Computed values

Crystal; Space group; Functional; Remark; K/μ; Longitudinal speed of sound [km/s]; Speed of sound (transverse waves) [km/s]; Debye sound velocity vD [km/s]; T_Debye [K]; Minimum lattice thermal conductivity κ_min [W/mK]
CoGaRhSc; F-43m; r²SCAN; metallic, and in good metals electrons carry most of the heat; 1.95; 5.47; 3.02; 3.36; 414; 1.1
Au4SnBi2Sb; I4/mmm; r²SCAN+rVV10; metallic, and in good metals electrons carry most of the heat; 4.67; 3.02; 1.23; 1.39; 144; 0.37